Computed values

## Cs2Zn(N3)4 [Pca21, No. 29]
r2SCAN shifted to the HSE06 gap results
refractive index n along [100] at λ = 589 nm: 1.62
refractive index for 589 nm light polarised parallel to the b-axis: 2.01
refractive index for 589 nm light polarised parallel to the c-axis: 1.76

## Cr6GaSi [Pm-3, No. 200]
DFT-r2SCAN results
3p-projected electron count per Si site in the occupied bands: 3.0
normalized first moment of the occupied Si 3p projected density of states about EF: -4.26 eV

## CaPd4Zn2 [Fmmm, No. 69]
DFT-r2SCAN results
4d-projected electron count per Pd site in the occupied bands: 9.6
normalized first moment of the occupied Pd 4d projected density of states about EF: -2.68 eV
3d-projected electron count per Zn site in the occupied bands: 10
normalized first moment of the occupied Zn 3d projected density of states about EF: -7.27 eV

## OsHCl6 [P-1, No. 2]
r2SCAN+rVV10 results
closest H–Cl contact distance: 1.56 Å
closest Os–Cl contact distance: 2.28 Å

## MgFe2Cr3O8 [Cm, No. 8]
r2SCAN+U results
calculated smallest direct gap: 1.52 eV

## AgCrHfS4 [Cm, No. 8]
DFT-r2SCAN results
second-order elastic constant C46: -13.8 GPa

## Cr2SeS2 [Immm, No. 71]
DFT-r2SCAN results
average chromium spin moment with its induced spin polarisation included: 3 Bohr magnetons

## LiPtF6 [R-3, No. 148]
DFT-r2SCAN results
interband imaginary permittivity ε″ at 3 eV: 1.1
interband imaginary permittivity ε″ at 5 eV: 0.00

## Pd4Te3Se2 [C2/m, No. 12]
DFT-r2SCAN results
closest Pd–Se contact distance: 2.54 Å
closest Pd–Te contact distance: 2.64 Å

## Sc3Ir2Ga [P4/mmm, No. 123]
DFT-r2SCAN results
unscreened free-electron (Drude) plasma energy: 3.75 eV
energy of the lowest plasmon mode: 13.96 eV
plasmonic FOM (−Re ε/Im ε) at 633 nm: 0.25
absorptance averaged over the solar spectrum in the opaque limit: 43 %
visible light transmission (VLT) through a 10 nm film: 29 %
spectral width of the hyperbolic regime: 0.00 eV

## KPtH2Cl8 [P-1, No. 2]
r2SCAN+rVV10 shifted to the HSE06 gap results
calculated E_onset − Eg: 0.01 eV
optical absorption edge at 10 μm⁻¹ (direct transitions only): 1.67 eV
direct contribution to the absorption coefficient at 589 nm: 15 per μm
ideal PCE at 0.5 μm absorber thickness (direct transitions only): 29.8 %

## TiVCo [Amm2, No. 38]
DFT-r2SCAN results
absorption cross section per unit volume of a small sphere in water from 400 to 700 nm: 10 μm²/μm³
absorption cross section per unit volume of a small sphere in water from 700 to 1350 nm: 3.3 μm²/μm³

## MgCu4ZnAl2 [P4/mmm]
DFT-r2SCAN results
N_3d(EF) of Cu in states/(eV·Cu atom): 0.052
N_3d(EF) of Zn in states/(eV·Zn atom): 0.007
N_3p(EF) of Al in states/(eV·Al atom): 0.33

## W2Ru5Ir [I4/mmm, No. 139], iridium-193 Mössbauer spectra
DFT-r2SCAN results
chemical isomer shift of Ir relative to iridium metal: 1.18 mm/s

## Mn3NbO8 [Cc, No. 9]
r2SCAN+U results
cell volume per atom: 11.2 Å^3/atom

## ZrCrMn [Imma, No. 74]
DFT-r2SCAN results
ħω_p: 3.38 eV
root-mean-square Fermi velocity: 2.90 ×10⁵ m/s
interconnect figure of merit ρλ: 13.1 ×10⁻¹⁶ Ω m²
ωp,min: 2.98 eV
largest principal plasma frequency: 3.75 eV
ρ × λ (best axis): 10.8 ×10⁻¹⁶ Ω m²

## Zr3Zn [Pmma, No. 51]
DFT-r2SCAN results
optical reflectivity R at 450 nm: 57 %
optical reflectivity R at 550 nm: 55 %
optical reflectivity R at 633 nm: 59 %
optical reflectivity R at 650 nm: 60 %

## TlCuPaTe4 [P21/m, No. 11]
r2SCAN+rVV10 results
D(EF): 0.19 per eV per atom

## VRh6Al [P4/mmm]
DFT-r2SCAN results
optical reflectivity R at 450 nm: 74 %
optical reflectivity R at 550 nm: 75 %
optical reflectivity R at 633 nm: 74 %
optical reflectivity R at 650 nm: 75 %

## Ni2HfGeO6 [R3, No. 146]
r2SCAN+U results
bulk modulus B0: 216 GPa

## Y4CoZn3 [P4/mmm, No. 123]
DFT-r2SCAN results
EFG Vzz (Co): 0.69 ×10²¹ V/m²
asymmetry parameter of the electric field gradient at Co: 0.00
Co NQCC (absolute value): 6.96 MHz
frequency of the uppermost Co NQR line: 1.49 MHz

## Zr3Co2Zn3 [P-62m]
DFT-r2SCAN results
⟨ε2^inter⟩ (800–2500 nm): 45

## Rb2Ag2UTe4 [C2/m, No. 12]
r2SCAN+rVV10 results
cell volume per atom: 33.1 Å^3/atom

## SrEuO(BO3) [Pnma, No. 62]
DFT-r2SCAN results
calculated smallest direct gap: 0.53 eV